DFT-HSE06 predicts that LuMgF5 (space group #15) has a calculated minimum direct band gap of 9.38 eV.